Computed values

Calculations on Ta<sub>2</sub>Sn (I4/mmm) with PET-OMAD-S (machine-learned potential) yield a bulk modulus K of 173 GPa.

With PET-OMat-S (machine-learned potential), we obtain for NbPt<sub>2</sub>Zn<sub>3</sub> (P4/mmm) a bulk modulus K of 152 GPa.

Calculations on CrNi<sub>4</sub> (I4/m) with PET-OMat-S (machine-learned potential) yield a bulk modulus K of 207 GPa.

With PBEsol, we obtain for TaNb2Ru6Pt3 (C2/m) a bulk modulus K of 304 GPa.

With PBEsol, we obtain for Ti<sub>4</sub>PtPd (P4/mmm) a bulk modulus K of 166 GPa.

With PET-OMAD-S (machine-learned potential), we obtain for RuAl2 (I4/mmm) a bulk modulus K of 166 GPa.

Calculations on BAl<sub>3</sub>P<sub>3</sub>Sb (P3m1) with PBEsol yield a bulk modulus K of 79 GPa.

Calculations on PbB<sub>2</sub>ZrS<sub>5</sub>O (P1) with PBEsol yield a bulk modulus K of 43 GPa.

Calculations on NaLuP2O6 (R3) with PBEsol yield a bulk modulus K of 29 GPa.

With PBEsol, we obtain for ordered Cd<sub>0.8</sub>Mg<sub>0.2</sub>Te (I-4m2) a bulk modulus K of 40 GPa.

Calculations on Co<sub>2</sub>Ga<sub>3</sub> (P-3m1) with PBEsol yield a bulk modulus K of 157 GPa.

With PET-MAD-S 1.6 (machine-learned potential), we obtain for Hf<sub>2</sub>MoPt (P4/mmm) a bulk modulus K of 157 GPa.